First-principles data

[r2SCAN meta-GGA] tetragonal silver thiogallate, +1.5% uniaxial strain along [001]: computed smallest direct gap = 1.541 eV [expt.: unstrained AgGaS2 (I-42d): band gap = 2.6 eV]
[DFT (PBEsol)] MgTiN₂ in No. 166, +2% biaxial strain in the (0001) plane: computed smallest direct gap = 1.417 eV
[TASK] InAl4SbAs4 in R3m, -1% biaxial strain in the (11-20) plane: computed smallest direct gap = 1.921 eV
[HSE06 hybrid DFT] NaInS₂ in No. 5: computed smallest direct gap = 2.732 eV